compound  symmetry  system  theory  remark  defect–defect interaction energy (negative if attractive) [eV]
Hg2Zn6Se5STe2  P1  close pair  Stillinger-Weber (force field)  -  -0.085
Ta12MoW5  Cm  middle pair  r2SCAN+SOC  doubtful: it includes the strain energy of another functional's geometry  -0.004
Hg2Sb12Se7Te14  P1  close pair  rVV10  doubtful  0.004
In2LaPd4Sr9  No. 12  distant dopant pair  r2SCAN+SOC  doubtful: it includes the strain energy of another functional's geometry  0.071
B4Mg11N12Sc  No. 65  middle one of the dopant pairs  HSE06  doubtful: it includes the strain energy of another functional's geometry  0.410
Al21Si2P10As9  P1  middle pair  LDA  doubtful: it includes the strain energy of another functional's geometry  -0.062
Li3NO8Ta3  No. 1  middle one of the dopant pairs  HSE06  doubtful: the reference from which the result counts may be unsound  -1.280
Ag2Ir13Ta12  No. 8  near configuration  PET-OMAD-S (machine-learned potential)  doubtful: the cells may differ in a second way, such as a distortion that only some of them made, so their differences needn't come from the stated change  0.082
Ga2InMg5Y8  No. 65  near configuration  HSE06  doubtful: it includes the strain energy of another functional's geometry  0.145
Ca5H5BrCl9  P1  close pair  HSE06  doubtful: it includes the strain energy of another functional's geometry  -0.002
Ta4SbS7  P-3m1  far pair  MACE-MPA-0 (machine-learned potential)  doubtful: it includes the strain energy of another functional's geometry  0.020
GaSn7Si6Ge10  P1  middle pair  LDA  doubtful: it includes the strain energy of another functional's geometry  0.143